crystal & space group & functional & result \\
\hline
NiBe$_{4}$Zn & No. 216 & r2SCAN & formation energy -0.23 eV per atom \\
AgZnGaS$_{3}$ & No. 8 & Boltzmann equation in r2SCAN & average lattice thermal conductivity at 300 K from the Boltzmann transport equation with r2SCAN 3.15 W/(m·K); lowest principal lattice thermal conductivity at 300 K from the phonon Boltzmann equation with r2SCAN force constants 2.58 W/(m·K); lattice thermal conductivity anisotropy ratio κ$_{max}$/κ$_{min}$ at 300 K (BTE, r2SCAN) 1.44; mean fractional phonon linewidth at T = 300 K from r²SCAN Boltzmann transport calculations 2.76 %; r2SCAN BTE coherent share of κ$_{lat}$ at 300 K 2.78 % \\